First-principles data

orthorhombic GaMnZr [Amm2] | DFT-r2SCAN | density of states at the Fermi energy 0.65 per eV per atom
orthorhombic Ga₃CoCa [Pnma] | DFT-r2SCAN | density of states at the Fermi energy 0.53 per eV per atom
BiPd3O6 [Cmmm] | DFT-r2SCAN | density of states at the Fermi energy 0.24 per eV per atom
V3Cr3B8 [Pmm2] | DFT-r2SCAN | density of states at the Fermi energy 0.37 per eV per atom
Ba3Pd4Sn2 [C2/m] | DFT-r2SCAN | density of states at the Fermi energy 0.62 per eV per atom
cubic AgNa₆Cl₈ [Fm3̄m] | DFT-r2SCAN | density of states at the Fermi energy 0.42 per eV per atom
monoclinic Pt₃Ir₂Ni₄ [C2/m] | DFT-r2SCAN | density of states at the Fermi energy 0.96 per eV per atom
cubic AuNi₆La₁₂ [Im3̄] | DFT-r2SCAN | density of states at the Fermi energy 0.82 per eV per atom
KTa2Te4 [C2/m] | r2SCAN+rVV10 | density of states at the Fermi energy 0.48 per eV per atom
Sr2Pd2Bi [Immm] | r2SCAN+rVV10 | density of states at the Fermi energy 0.43 per eV per atom
tetragonal ZnRu₂Nb [P4/mmm] | DFT-r2SCAN | density of states at the Fermi energy 0.53 per eV per atom
orthorhombic RhLa₂ [Pnma] | DFT-r2SCAN | density of states at the Fermi energy 0.80 per eV per atom